First-principles data

Task: estimate the r²SCAN+rVV10 result for one adsorbed Ni atom on an Nb(110) substrate.
Answer: shortest distance to an Nb atom at the most stable adsorption site 2.43 Å, height h at the preferred adsorption site, above the top atom of the clean surface 1.75 Å, Bader charge at the most stable site -0.64 e and adatom spin moment magnitude (Hirshfeld) at the preferred adsorption site 0.00 μ_B